First-principles data

The reaction Zr* + 4 F* + 4 CH3SH(g) → Zr vacancy + Zr(SCH3)4(g) + 4 HF(g) at a top Zr atom (originally bonded to 6 F; already out on the surface, 6.4 Å from its lattice site) on fluorinated monoclinic ZrO2(-111), with 18.0 F per nm² (in a rebuilt form of the surface, 1.33 nm² cell) was studied in r2SCAN+rVV10 (remark: this method missed its lab check on which materials etch; the surface has many rebuilt forms, and lower ones may exist; the surface is metastable, as it has a lower form), where its overall reaction energy per atom removed equals 6.10 eV.
N on O's site in amorphous In-Ga oxide (In:Ga = 1:5) was studied in DD-PBE0 (remark: a learned potential made the glass; not checked against measurements, and a related check on crystals missed; the sites that gave a value needn't be typical), where its standard deviation across sites of the reaction energy ΔE for V_O (q = +2) + ½N2 → filled vacancy (q = -1) at EF = E_CBM equals 1.18 eV.